First-principles data

With PBEsol ΔSCF on r²SCAN+rVV10 geometries, we obtain for a surface Ni atom (bonded to 4 Si, and to O of the adsorbate; 0.1 Å above the adsorbate-free surface's top heavy atom) beside intact adsorbed HCOOH on clean NiSi(010) surface (indexed in Pnma with b as the shortest axis) (adsorbed at an areal density of 0.89/nm²) (remark: its lab check passed, but had no case like this; the thin slab distorts; the surface is metastable, as it has a lower form) a nickel 2p3/2 core-electron binding energy shift (ΔCEBE) from the same level in the substrate of -0.95 eV.